r2SCAN ΔSCF on r2SCAN+rVV10 geometries run on bare TiN(100), surface Ti atom (bonded to 5 N, and to N of the adsorbate; 0.1 Å below the adsorbate-free surface's top heavy atom) beside intact adsorbed MeNH2, coverage 0.86 per nm² (remark: its lab check passed, but had no case like this; its calibration, in a metal, may not carry over) finished: Ti 2p3/2 binding energy (referenced to the Fermi level, calibrated to one measured line) = 454.88 eV
r2SCAN + T-matrix and Boltzmann transport run on magnesium monoxide, point defect Cu_{Mg}, neutral, 1 unpaired electron, 1e20 defects/cm³ (remark: this method missed its lab check; leaves out scattering by the defect's spin or reorientation) finished: κ_lat(200 K) = 61.9 W m⁻¹ K⁻¹, κ_lat(400 K) = 32.5 W m⁻¹ K⁻¹, κ_lat(600 K) = 21.3 W m⁻¹ K⁻¹
ωB97M-V//ωB97X-D3(BJ) run on gas-phase ion-pair formation e⁻ + Hf(SiCl3)(NMe2)3 → Hf(SiCl3)(NMe2)2⁺ (rearranged) + NMe2⁻ + e⁻ (remark: not checked against measurements) finished: thermochemical reaction threshold ΔE(0 K) = 9.05 eV
r2SCAN+rVV10 run on α-cristobalite SiO2(101) with 4.9 single silanols per nm², band of the Hf-O stretch of OH bonded to Hf (one mode per cell) at the reacting site after the step Hf-O-H* + Hf(NMe2)4 → Hf-O-Hf(NMe2)3* + HNMe2 (earlier: HfCl4 binds at O-H and loses Cl as HCl, then H2O replaces the grafted group's Cl with OH, releasing HCl (three times)), 1.6 nm² cell (remark: such values missed their lab check in r2SCAN+rVV10; the product may have lower forms; less sure, as it couples to atoms that were held) finished: harmonic frequency = 621 cm⁻¹, ω_harm (D in place of H) = 600 cm⁻¹
DD-r2SCAN run on diamond-cubic Ge [Fd-3m], C on Ge's site next to C on Ge's site, net spin 0 μB at charge -2 and 1 μB at charge -3, in a metastable form at charge -2 (remark: a lower electronic state was found; the pair isn't bound at some charges; such values missed their lab check) finished: PL FWHM (0 K, hole capture, initial charge -3) = 0.09 eV
DD-r2SCAN run on CaF2 [Fm-3m], Y on Ca's site, net spin 0 μB at charge +1 and 1 μB at charge 0 (remark: one charge is never the lowest (negative U); such values missed their lab check) finished: vertical photoionization energy for electron emission from charge state 0 = 3.36 eV, vertical optical emission energy, defect to valence band, charge 0 before capture = 9.40 eV
LAK ΔSCF on r2SCAN geometries run on a-InGaZnO₄ obtained at a quenching rate of 3 K ps⁻¹, In atom (neighbours O at 2.04, 2.07, 2.10, 2.24, 2.30 and 2.62 Å; nearest metal Ga at 2.95 Å; 3.1 Å from the defect) at interstitial H (charge +1; as a hydroxyl; nearest metals Ga at 2.5 Å, In at 2.7 Å, Ga at 2.9 Å, In at 3.1 Å and Zn at 3.1 Å) (remark: not checked against measurements; a learned potential made the glass; without the cell's charged background, about 0.2 eV higher per unit of positive charge) finished: In 3d XPS binding energy shift vs. the mean over In atoms in the defect-free film = 0.11 eV
r2SCAN+rVV10//rev-vdW-DF2 run on H₂* splitting into 2 H* on Rh(111) precovered with 1.9 hfac per nm², 1.57 nm² cell, hfac: hexafluoroacetylacetonate (remark: the same calculation in rev-vdW-DF2 missed its lab check on clean surfaces' barriers; the slab's lower magnetic state isn't used; the clean surface's cell may differ in width) finished: transition-state destabilisation relative to the clean surface, both energies referenced to the gas (positive = less stable) = 0.03 eV
r2SCAN run on HfO2 [Pca21], Al on Hf's site next to Si on Hf's site, charge -1, C1 symmetry, atom: the defect's Si, with 4 O as neighbours finished: maximum eigenvalue of the atom's 3×3 on-site Hessian block (all other atoms frozen) = 43.7 eV/Å², on-site IFC (intermediate axis, other atoms fixed) = 39.9 eV/Å², lowest eigenvalue of the single-atom Hessian (all other atoms frozen) = 30.7 eV/Å²
binary-encounter-Bethe (BEB) theory on Hartree-Fock orbitals with an ωB97M-V threshold run on gaseous BMe3(thf), name: trimethyl(tetrahydrofuran)boron (remark: this method missed its lab check) finished: peak electron-impact total ionization cross section (TICS) = 22.2 Å²
CCSD(T)//ωB97X-D3(BJ) run on gas-phase dissociative electron attachment e⁻ + GeH3(NEt2) → GeH3 + NEt2⁻ (remark: not checked against measurements) finished: thermochemical reaction threshold ΔE(0 K) = 2.30 eV
rev-vdW-DF2 run on pristine (0001) facet of Ru, ordered monolayer of the amine C18H39N (R-NH2 → RNH2*, R = octadecyl), 5.29 molecules per nm², 1 per cell (remark: this kind of calculation missed its lab check) finished: monolayer thickness (top atom of the uncoated surface to top atom of the molecules, excluding H) = 25.1 angstrom